compound, symmetry, method, result
Sc4HfCo5, P4/mmm, DFT (r2SCAN), EFG tensor eigenvalue V_zz for Hf 4.31 ×10²¹ V/m²; EFG asymmetry parameter η at the Hf site 0.00; modulus of the hafnium nuclear quadrupole coupling e²Qq/h 352 MHz; highest nuclear quadrupole resonance frequency of hafnium 75.3 MHz
CsInO₂, No. 33, DFT (r2SCAN), EFG tensor eigenvalue V_zz for Cs -5.20 ×10²¹ V/m²; EFG asymmetry parameter η at the Cs site 0.62; modulus of the cesium nuclear quadrupole coupling e²Qq/h 0.431 MHz; highest nuclear quadrupole resonance frequency of cesium 0.089 MHz; EFG tensor eigenvalue V_zz for In -4.01 ×10²¹ V/m²; EFG asymmetry parameter η at the In site 0.17
NiRh₄ZnIn₂, No. 123, DFT (r2SCAN), EFG tensor eigenvalue V_zz for Ni 2.05 ×10²¹ V/m²; EFG asymmetry parameter η at the Ni site 0.00; modulus of the nickel nuclear quadrupole coupling e²Qq/h 8.02 MHz; highest nuclear quadrupole resonance frequency of nickel 4.01 MHz; EFG tensor eigenvalue V_zz for Rh 1.43 ×10²¹ V/m²; EFG asymmetry parameter η at the Rh site 0.47
PdZnAl, I4mm, DFT (r2SCAN), EFG tensor eigenvalue V_zz for Pd -4.36 ×10²¹ V/m²; EFG asymmetry parameter η at the Pd site 0.00; modulus of the palladium nuclear quadrupole coupling e²Qq/h 69.5 MHz; highest nuclear quadrupole resonance frequency of palladium 20.9 MHz; EFG tensor eigenvalue V_zz for Zn -2.71 ×10²¹ V/m²; EFG asymmetry parameter η at the Zn site 0.00
TlInRe₂O₈, No. 164, DFT (r2SCAN), EFG tensor eigenvalue V_zz for Re 3.89 ×10²¹ V/m²; EFG asymmetry parameter η at the Re site 0.00; modulus of the rhenium nuclear quadrupole coupling e²Qq/h 182 MHz; highest nuclear quadrupole resonance frequency of rhenium 54.7 MHz
C₁₄H₁₄N₂O₄, No. 2, r2SCAN+rVV10, EFG tensor eigenvalue V_zz for N -7.89 ×10²¹ V/m²; EFG asymmetry parameter η at the N site 0.25; modulus of the nitrogen nuclear quadrupole coupling e²Qq/h 3.90 MHz; highest nuclear quadrupole resonance frequency of nitrogen 3.17 MHz
Ho₂RuB₆, No. 55, DFT (r2SCAN), EFG tensor eigenvalue V_zz for Ru -3.17 ×10²¹ V/m²; EFG asymmetry parameter η at the Ru site 0.19; modulus of the ruthenium nuclear quadrupole coupling e²Qq/h 35.2 MHz; highest nuclear quadrupole resonance frequency of ruthenium 10.5 MHz
C₆H₈FeN₄O₃, No. 2, r2SCAN+rVV10, EFG tensor eigenvalue V_zz for Fe 3.27 ×10²¹ V/m²; EFG asymmetry parameter η at the Fe site 1
Cs₂NaAlBi₂, No. 72, r2SCAN+rVV10, EFG tensor eigenvalue V_zz for Bi -34.4 ×10²¹ V/m²; EFG asymmetry parameter η at the Bi site 0.20; modulus of the bismuth nuclear quadrupole coupling e²Qq/h 351 MHz; highest nuclear quadrupole resonance frequency of bismuth 58.3 MHz
C₁₃H₁₅Fe₂O₆PS₂, No. 2, r2SCAN+rVV10, EFG tensor eigenvalue V_zz for P -4.95 ×10²¹ V/m²; EFG asymmetry parameter η at the P site 0.08
CaTiF₆, No. 12, DFT (r2SCAN), EFG tensor eigenvalue V_zz for Ca 0.029 ×10²¹ V/m²; EFG asymmetry parameter η at the Ca site 0.97; modulus of the calcium nuclear quadrupole coupling e²Qq/h 0.029 MHz; highest nuclear quadrupole resonance frequency of calcium 0.006 MHz; EFG tensor eigenvalue V_zz for Ti -0.022 ×10²¹ V/m²; EFG asymmetry parameter η at the Ti site 0.59
BiSbTe₃, No. 160, r2SCAN+rVV10, EFG tensor eigenvalue V_zz for Bi 4.15 ×10²¹ V/m²; EFG asymmetry parameter η at the Bi site 0.00; modulus of the bismuth nuclear quadrupole coupling e²Qq/h 42.4 MHz; highest nuclear quadrupole resonance frequency of bismuth 7.06 MHz; EFG tensor eigenvalue V_zz for Sb 0.33 ×10²¹ V/m²; EFG asymmetry parameter η at the Sb site 0.00